aqueous [Cr(C5H7O2)(OH)(H2O)3]⁺ ion, octahedral, quartet, ligand bound by 2 carbonyl O; ligand, in any protonation state: acetylacetonate; ωB97M-V/SMD//B3LYP-D4 with no outer waters; Cr–O (ligand carbonyl) Wiberg bond order 0.45; WBI(Cr–OH) 0.66; lowest Cr–OH2 Wiberg bond index 0.23; Cr–H₂O Wiberg bond order (highest value) 0.27